First-principles data

Crystal, Space group, Theory, ΔE (vs. R3m phase) [meV/atom]
4H-SiC, "P63mc, No. 186", Tersoff (force field), 0.00